Formula  Functional  Remark  0 K thermochemical threshold energy [eV]
gas-phase dissociative electron attachment e⁻ + ZnH(NEtMe) → ZnH⁻ + NEtMe  PBE0-D3(BJ)//ωB97X-D3(BJ)  not checked against measurements  2.07
gas-phase electron-impact dissociative ionization e + Sn(OH)4 → Sn(OH)3⁺ + OH + 2e  PBE0-D3(BJ)//ωB97X-D3(BJ)  not checked against measurements  11.66
dissociative electron attachment to gas-phase Ru(CO)(PH3) producing Ru(PH3)⁻ and CO  B2GP-PLYP-D3(BJ)//ωB97X-D3(BJ)  not checked against measurements; a ground state's spin is unsure  1.72
CoO⁻ formation by electron attachment to gas-phase CoOI with loss of a neutral iodine atom  ωB97M-V//ωB97X-D3(BJ)  not checked against measurements; a ground state's spin is unsure  1.12
gas-phase dissociative electron attachment e⁻ + WCp(NO) → W(NO) + Cp⁻  r²SCAN-D4//ωB97X-D3(BJ)  not checked against measurements; a ground state's spin is unsure  2.42
ion-pair production in the gas phase (e + ZrH3Cl → ZrH3⁺ + Cl⁻ + e)  PBE0-D3(BJ)//ωB97X-D3(BJ)  not checked against measurements  9.17
gas-phase ion-pair formation e⁻ + BH2(OEt) → BH2⁻ + OEt⁺ (rearranged) + e⁻  r²SCAN-D4//ωB97X-D3(BJ)  not checked against measurements; a ground state's spin is unsure  11.61
electron-impact dissociative attachment of GaCl2(NH2) gas forming GaCl(NH2) and Cl⁻  ωB97M-V//ωB97X-D3(BJ)  not checked against measurements  0.76